- orthorhombic Mo2ZrVSe8 (Pmm2, #25): PBEsol+DMFT long-time d-shell moment in the paramagnet (maximum over sites) 0.441 Bohr magnetons, largest instantaneous d-electron local moment 1.866 Bohr magnetons, mass enhancement factor 1.248
- YCuSe2 (C2/m): DFT-r2SCAN formation energy per atom -1.4 eV/atom